## aqueous W–O hydrolysis (cluster: WO2(OH)-OWO2OH, model for: WO3, reagent: H2O, assisting species: NH3), extra explicit H2O: 3, etchant: 1 mol/L, reaction type: hydrolysis
ωB97M-V/SMD//B3LYP-D4 results
remark: this method missed its lab check; includes the metal's uptake of water; the metal may hold too few waters; forms with a further bridge, which can be much lower, were left out
relative electronic energy of the product complex (separated reactants set to zero): -140.9 kJ/mol

## water attack on the SiN_x model cluster Si(NH2)2(OH)-NHSiH3 in the aqueous phase with rupture of the Si–N bond, +6 explicit H2O, pure H2O, associative
ωB97M-V/SMD//B3LYP-D4 results
remark: this method missed its lab check
relative electronic energy of the product complex (separated reactants set to zero): -118.4 kJ/mol